compound; space group; system; experimental value; method; theoretical min. direct gap [eV]
CdZnCl4 (cadmium zinc chloride); -; nanosheet, at the lattice parameters of MgZnCl4; -; HSE06; 5.776
NbF5; I4/m; on the lattice of BiF5; -; RPBE; 4.572
tetragonal Rb4HCl3; P4/mmm, tetragonal; (100)-plane biaxial strain: -0.5%; -; PBE0@PBE; 5.317
Ga2PAs; Cm; -2% biaxial strain in the (100) plane; GaP0.5As0.5 (alloy, F-43m): smallest direct gap 2.04 eV (polycrystal, 1e+17 carriers per cm³, 300 K, electroreflectance); GLLB-SC; 1.998